DFT results

We ran r2SCAN+rVV10 on Ba6TeSe3Cl2 (space group C2/m) and found that its number of electrons in occupied 4p states per Se atom is 5.4, its normalized first moment of the occupied Se 4p projected density of states about E$_{F}$ is -3.90 eV, its number of electrons in occupied 3p states per Cl atom is 5.8 and its normalized first moment of the occupied Cl 3p projected density of states about E$_{F}$ is -6.59 eV.